{"compound": "a-InGaZnO₄ obtained at a quenching rate of 270 K ps⁻¹", "system": "H atom (neighbours Zn at 1.71 Å (which has 3 O), In at 1.94 Å (5 O); nearest O at 2.67 and 2.74 Å) at interstitial H (charge -1; as H on metal; nearest metals Zn at 1.7 Å, In at 1.9 Å, Ga at 2.9 Å, In at 3.1 Å and Ga at 3.5 Å)", "method": "LAK on r²SCAN geometries", "remark": "such values missed their lab check, which had only other elements; a learned potential made the glass; usually not the lowest form at this charge; includes a lasting rearrangement of the glass", "electric quadrupole coupling constant C_Q of the ²H nucleus [MHz]": 0.051, "quadrupole asymmetry parameter η": 0.47}